formula & symmetry & case & method & result \\
\hline
RuNbO4 & P2_1/c & - & r²SCAN & atomic volume 10.9 Å^3/atom \\
Co2Ni2GeSi3 & Pm & (100) biaxial strain, ε∥ = -4.5%, ε⊥ = 0 & GFN1-xTB (tight binding) & strain-induced change in total energy 43.04 meV per atom; mean in-plane stress σ∥ (positive = tensile) -13.37 GPa \\